DFT results

ωB97M-V//ωB97X-D3(BJ) run on gaseous CuH(dmap), name: (1-dimethylamino-2-propoxo)hydridocopper finished: cation relaxation energy (E_rearranged − E_neutral geometry) = -3.38 eV, energy of the relaxed anion relative to the anion at the neutral geometry = -0.45 eV
B2GP-PLYP-D3(BJ)//ωB97X-D3(BJ) run on gas-phase dissociation SiH3(SMe) → SiH2(SMe) + H (remark: not checked against measurements) finished: bond dissociation energy D_0 = 3.71 eV
HSE06 on r2SCAN geometries run on amorphous oxide with a metal composition of In:Ga:Zn = 3:1:1, Zn atom (bonded to 4 O; 2.91 Å from the defect) at interstitial H (charge +1; as a hydroxyl; nearest metals In at 2.6 Å, Zn at 2.7 Å, In at 2.7 Å, Ga at 2.7 Å and In at 2.8 Å) (remark: such values missed their lab check; a learned potential made the glass; the sign means little, as η is near 1) finished: C_Q(⁶⁷Zn) = -16.4 MHz
r²SCAN run on amorphous In-Ga oxide (In:Ga = 1:2), O atom (bonded to 2 In and 1 Ga; 3.94 Å from the defect) at interstitial H (charge +1; as a hydroxyl; nearest metals Ga at 2.4 Å, In at 2.5 Å, Ga at 2.6 Å, In at 2.7 Å and Ga at 2.8 Å) (remark: not checked against measurements; a learned potential made the glass; without the cell's charged background, about 0.2 eV higher per unit of positive charge; with the core hole its sign may differ) finished: initial-state O 1s core-level binding energy shift relative to the O average in the defect-free film = -0.10 eV, initial-state ΔBE(O 1s) vs. the same atom without the defect = 0.08 eV